Simulation summary

HSE predicts that In substituting for Ga adjacent to Cd substituting for Ga (In_Ga–Cd_Ga) in gallium nitride (charge 0, spin 1/2, about Cs symmetry, nucleus: Ga with 4 N at 1.93 to 1.95 Å, 1.95 Å from the atom with the most spin, mean of 2 alike) (remark: the isotropic part lacks core polarization) has a ⁶⁹Ga A-tensor eigenvalue of least magnitude of -80.8 MHz, a ⁶⁹Ga A-tensor eigenvalue of intermediate magnitude of -84.2 MHz and a ⁶⁹Ga A-tensor eigenvalue of largest magnitude of -84.9 MHz. HSE gives Li substituting for Ga adjacent to Cl substituting for O (Li_Ga–Cl_O) in beta-gallium oxide (charge 0, spin 1/2, on the Ga site with 4 O at a mean 1.84 Å and the O site with 3 Ga at a mean 1.91 Å, about C1 symmetry, nucleus: Ga with 4 O at 1.83 to 1.86 Å, 3.22 Å from the atom with the most spin) (remark: the isotropic part lacks core polarization) a ⁶⁹Ga A-tensor eigenvalue of least magnitude of -17.5 MHz, a ⁶⁹Ga A-tensor eigenvalue of intermediate magnitude of -19.1 MHz and a ⁶⁹Ga A-tensor eigenvalue of largest magnitude of -19.4 MHz. HSE gives Si substituting for Ga adjacent to O substituting for As (Si_Ga–O_As) in gallium arsenide (charge -1, spin 1/2, about Cs symmetry, nucleus: Ga with 4 As at 2.46 to 2.48 Å, 4.48 Å from the atom with the most spin, mean of 2 alike) (remark: this charge is never the stable one; the isotropic part lacks core polarization) a ⁶⁹Ga A-tensor eigenvalue of least magnitude of 157 MHz, a ⁶⁹Ga A-tensor eigenvalue of intermediate magnitude of 160 MHz and a ⁶⁹Ga A-tensor eigenvalue of largest magnitude of 176 MHz.